Calculated properties

Within HSE06 on r²SCAN geometries, a Ga atom (bonded to 4 O; 3.63 Å from the defect) at interstitial H (charge -1; as a hydroxyl; nearest metals Zn at 2.5 Å, In at 2.5 Å, In at 2.7 Å, Zn at 2.7 Å and Zn at 2.8 Å) in a-InGaZnO4 model prepared by cooling at 270 K/ps (remark: such values missed their lab check; a learned potential made the glass; the structure isn't a minimum in HSE06; it may ionize in a larger cell; metals trap two of the electrons, and in HSE06 such forms are almost never as stable as charge +1; includes a lasting rearrangement of the glass) is found to have a C_Q (e²qQ/h) of ⁷¹Ga of 16.8 MHz.